Calculated properties

Q: What does B3LYP-D4/C-PCM give for the fourth transition state in the aqueous cleavage of the Ga-O bond of Ga(OH)2(H2O)-OSi(OH)3 (a cluster model of a silicate of Ga) by H2O2 (keeping its O-O bond) (3 further explicit waters, etchant at 1 mol/L, a path on which the metal first binds the new group; at this point: Ga-O breaks)?
A: The Ga-O distance (bond to the leaving group) is 2.752 Å and the magnitude of the imaginary frequency is 61 cm-1.